DFT results

compound & space group & theory & result \\
\hline
In₅BN₃P₃ & P3m1, #156 & HSE06 & c33 233.9 GPa; c44 34.49 GPa; VRH Poisson's ratio 0.320 \\
Ni2CuAl4 & R-3m & PBEsol & c33 241.1 GPa; c44 56.79 GPa; VRH Poisson's ratio 0.312; speed of sound (longitudinal, polycrystalline) 6.487 km/s; transverse sound velocity vt of the polycrystalline aggregate 3.394 km/s; θD from elastic constants 477.4 K \\
SrCu₃Si₂ & P6₃/mmc, #194 & PBEsol & c33 132.3 GPa; c44 44.19 GPa; VRH Poisson's ratio 0.307; speed of sound (longitudinal, polycrystalline) 5.057 km/s; transverse sound velocity vt of the polycrystalline aggregate 2.670 km/s; θD from elastic constants 349.3 K \\
Ca4In2O & I41/amd & PBEsol & c33 78.04 GPa; c44 44.69 GPa; VRH Poisson's ratio 0.196; speed of sound (longitudinal, polycrystalline) 4.828 km/s; transverse sound velocity vt of the polycrystalline aggregate 2.969 km/s; θD from elastic constants 341.8 K \\
TlHgInCl₆ & P312, #149 & PBEsol & c33 17.35 GPa; c44 7.84 GPa; VRH Poisson's ratio 0.364; speed of sound (longitudinal, polycrystalline) 2.458 km/s; transverse sound velocity vt of the polycrystalline aggregate 1.135 km/s; θD from elastic constants 122.7 K \\
Sc₄AgZn₅ & P4/mmm, #123 & PBEsol & c33 126.0 GPa; c44 69.92 GPa; VRH Poisson's ratio 0.274; speed of sound (longitudinal, polycrystalline) 5.052 km/s; transverse sound velocity vt of the polycrystalline aggregate 2.819 km/s; θD from elastic constants 360.9 K \\
Sn2PtSe6 & P-31m & vdW-DF2 & c33 20.73 GPa; c44 4.63 GPa; VRH Poisson's ratio 0.276 \\
Mg₂CdHgSe₄ & I4̄, #82 & r2SCAN & c33 63.50 GPa; c44 23.61 GPa; VRH Poisson's ratio 0.356; speed of sound (longitudinal, polycrystalline) 3.758 km/s; transverse sound velocity vt of the polycrystalline aggregate 1.779 km/s; θD from elastic constants 197.1 K \\
Ti₄AlC₂S & P6̄m2, #187 & PBEsol & c33 309.5 GPa; c44 139.5 GPa; VRH Poisson's ratio 0.181; speed of sound (longitudinal, polycrystalline) 8.761 km/s; transverse sound velocity vt of the polycrystalline aggregate 5.466 km/s; θD from elastic constants 765.0 K \\
Ti2W5 & R-3m & PBEsol & c33 405.1 GPa; c44 94.88 GPa; VRH Poisson's ratio 0.336 \\
WC-type ZrTe & - & PBEsol & c33 205.6 GPa; c44 114.4 GPa; VRH Poisson's ratio 0.252; speed of sound (longitudinal, polycrystalline) 4.927 km/s; transverse sound velocity vt of the polycrystalline aggregate 2.838 km/s; θD from elastic constants 328.3 K \\
Nb₃CrAl₂C₂ & P3m1, #156 & PBEsol & c33 304.2 GPa; c44 147.7 GPa; VRH Poisson's ratio 0.231; speed of sound (longitudinal, polycrystalline) 7.450 km/s; transverse sound velocity vt of the polycrystalline aggregate 4.407 km/s; θD from elastic constants 610.9 K \\
CaC₆ & P6₃/mmc, #194 & PBEsol & c33 128.9 GPa; c44 19.94 GPa; VRH Poisson's ratio 0.235 \\
HfNbCS & P6̄m2, #187 & PBEsol & c33 356.6 GPa; c44 156.6 GPa; VRH Poisson's ratio 0.239; speed of sound (longitudinal, polycrystalline) 6.318 km/s; transverse sound velocity vt of the polycrystalline aggregate 3.702 km/s; θD from elastic constants 508.5 K \\
Ag2HgSiS4 & I-42m & PBEsol & c33 84.85 GPa; c44 22.58 GPa; VRH Poisson's ratio 0.380; speed of sound (longitudinal, polycrystalline) 4.100 km/s; transverse sound velocity vt of the polycrystalline aggregate 1.804 km/s; θD from elastic constants 217.3 K \\
RhAg₂Zn₅ & I4/mmm, #139 & PBEsol & c33 158.4 GPa; c44 79.12 GPa; VRH Poisson's ratio 0.339; speed of sound (longitudinal, polycrystalline) 4.546 km/s; transverse sound velocity vt of the polycrystalline aggregate 2.243 km/s; θD from elastic constants 309.3 K \\
BaLa₂Co & P3̄m1, #164 & r2SCAN & c33 28.91 GPa; c44 5.13 GPa; VRH Poisson's ratio 0.351; speed of sound (longitudinal, polycrystalline) 2.381 km/s; transverse sound velocity vt of the polycrystalline aggregate 1.140 km/s; θD from elastic constants 114.6 K \\
Y₃PdAg₂ & P3̄m1, #164 & PBEsol & c33 131.9 GPa; c44 28.73 GPa; VRH Poisson's ratio 0.338; speed of sound (longitudinal, polycrystalline) 4.109 km/s; transverse sound velocity vt of the polycrystalline aggregate 2.033 km/s; θD from elastic constants 241.7 K \\
ScRh₂Sn & P4/mmm, #123 & r2SCAN & c33 219.1 GPa; c44 63.58 GPa; VRH Poisson's ratio 0.337; speed of sound (longitudinal, polycrystalline) 5.173 km/s; transverse sound velocity vt of the polycrystalline aggregate 2.564 km/s; θD from elastic constants 336.6 K \\
HfNb₇C₆Si₂ & P3m1, #156 & PBEsol & c33 366.7 GPa; c44 196.1 GPa; VRH Poisson's ratio 0.254 \\
Ti₂Ta₂Ru₃Cu & R3m, #160 & PBEsol & c33 340.2 GPa; c44 47.96 GPa; VRH Poisson's ratio 0.389; speed of sound (longitudinal, polycrystalline) 5.134 km/s; transverse sound velocity vt of the polycrystalline aggregate 2.185 km/s; θD from elastic constants 299.8 K \\
KRhTe₂ & R3m, #160 & r2SCAN & c33 59.89 GPa; c44 19.92 GPa; VRH Poisson's ratio 0.274; speed of sound (longitudinal, polycrystalline) 3.665 km/s; transverse sound velocity vt of the polycrystalline aggregate 2.046 km/s; θD from elastic constants 222.6 K \\
LaYBi & P4/nmm, #129 & r2SCAN & c33 119.2 GPa; c44 25.98 GPa; VRH Poisson's ratio 0.256; speed of sound (longitudinal, polycrystalline) 3.633 km/s; transverse sound velocity vt of the polycrystalline aggregate 2.082 km/s; θD from elastic constants 215.1 K \\
ZrRhAl₅ & P4/mmm, #123 & HSE06 & c33 257.7 GPa; c44 74.20 GPa; VRH Poisson's ratio 0.232 \\